DFT results

Calculations on NbPdTe<sub>2</sub> (#14) with r2SCAN+rVV10 yield an exfoliation energy per unit area of 24.8 meV/Å^2.

Calculations on a (110) slab of Pd<sub>4</sub>Sn<sub>3</sub> (#139) with the study of adsorption in HSE06+D4 (starting from r2SCAN's structures) yield a H* adsorption energy ΔE<sub>ads</sub> (hybrid DFT, HSE06+D4) of -0.06 eV, an energy of adsorption of CO from the D4-corrected HSE06 hybrid functional of -0.74 eV and a HSE06+D4 adsorption energy difference ΔE_H* − ΔE_CO* of 0.68 eV.

With r²SCAN, we obtain for the (112) surface of Sc(NH3)Cl3 (P-1) a surface energy of 0.12 J m-2.

With r²SCAN, we obtain for RuBe<sub>16</sub>Sn<sub>8</sub>Ge<sub>7</sub>As<sub>32</sub> (#81) an E<sub>f</sub> of -0.22 eV atom⁻¹.

With r2SCAN+rVV10, we obtain for Sc2NiSi (Amm2) a mass density of 4.24 g cm⁻³, an energy relative to competing phases of 62 meV/atom, an E<sub>coh</sub> of 5.23 eV atom⁻¹ and a density of states at the Fermi level of 0.51 per eV per atom.

With HSE06, as a correction to r2SCAN+rVV10, we obtain for a (001) slab of double perovskite Sr<sub>2</sub>CaTeO<sub>6</sub> (remark: from the mean of two faces 1.0 eV apart; about 1.5 eV less on a face of like energy) an ionisation energy calculated with HSE06 of 6.17 eV and an E<sub>vac</sub> − E<sub>CBM</sub> (HSE06, most stable face) of 0.69 eV.

Calculations on a (100) slab of TiTaN<sub>2</sub> (#123) with r2SCAN+rVV10 yield a work function φ of 3.13 eV.

With G0W0 from r2SCAN, before the exciton, we obtain for InVO4 (Cmcm) a theoretical fundamental gap from G0W0 without electron–hole interaction of 5.37 eV.